Computed values

formula	symmetry	system	method	remark	result
BiFe2SbO6	Cm, no. 8	+2% biaxial strain in the (100) plane, other dimensions held	GGA-PBE	-	mean nearest-neighbour distance 1.973 Å; minimum first-shell coordination distance d_min of Sb 2.053 Å; maximum first-shell Sb–neighbour separation r_max 2.090 Å
GeSnO4	F-43m	-	GGA-PBEsol	doubtful	mean nearest-neighbour distance 1.768 Å
Pb3ZrSn2O9	P4mm, no. 99	on the lattice of Pb3ZrTi2O9	rev-vdW-DF2	-	mean nearest-neighbour distance 2.116 Å; mean first-shell distance at the Sn site 1.988 Å
ZnSnBr6	-	free-standing 2D crystal, +1% biaxial strain in its plane	GGA-PBEsol	-	mean nearest-neighbour distance 2.610 Å; distance between the outermost atomic planes 3.011 Å; minimum first-shell coordination distance d_min of Sn 2.628 Å; maximum first-shell Sn–neighbour separation r_max 2.628 Å